Computed values

r2SCAN run on InGa₂AlO₆ (space group R-3) finished: volume = 10.5 Å³/atom
r2SCAN+D3(BJ)-ATM run on Na₂LiRhH₆ (space group P-3m1), neutral antisite Li on the Na sublattice, calculated in a cell of 60 atoms finished: calculated widest gap near the Fermi level = 3.277 eV, calculated gap between filled and empty levels = 3.277 eV
HSE06 run on ordered MgAs₀.₅Sb₁.₅ (space group Cmc2₁) finished: median energy of the optical transitions = 3.089 eV
PET-OMat-S (machine-learned potential) run on Au₃Ag₂BiIn₂ (space group Fmmm) finished: volume = 21.1 Å³/atom